Simulation summary

[HISS] an O vacancy near the interface of amorphous ZrO2 on amorphous Al2O3, 5.6 Å into the amorphous ZrO2 from interface 2, at a site bonded to 3 Zr (remark: one site in one model; a nearby site is lower; a lower state of another sort isn't counted; the defect moves or rebonds away from this site; includes a wider rearrangement of the stack; not converged with the cell's size; a lower structure may be missing; the same calculation in HSE06 missed its lab check): thermodynamic transition level ε(+2/+1) relative to the valence band maximum of amorphous ZrO2 = 3.57 eV